DFT results

LAK on r²SCAN geometries gives an H atom (of a hydroxyl; nearest O at 0.993 and 1.84 Å; its O has Zn at 2.01 Å (which has 4 O), Ga at 2.15 Å (5 O), In at 2.30 Å (5 O)) at interstitial H (charge +1; as a hydroxyl; nearest metals Zn at 2.5 Å, Ga at 2.6 Å, Zn at 2.6 Å, In at 2.6 Å and In at 2.8 Å) in a-InGaZnO4 at a low density of 4.75 g/cm³ (remark: such values missed their lab check, which had only other elements; a learned potential made the glass) a ²H quadrupole coupling constant C_Q of 0.213 MHz and an asymmetry parameter of the nuclear quadrupole interaction of 0.02.